First-principles data

r2SCAN meta-GGA run on Si2CN4 (Aea2), interstitial Pt finished: nearest-neighbour Pt–N distance, charge state +2 = 2.07 Å, nearest-neighbour Pt–C distance, charge state 0 = 2.04 Å, nearest-neighbour Pt–C distance, charge state -2 = 2.02 Å, nearest-neighbour Pt–C distance, charge state -3 = 2.00 Å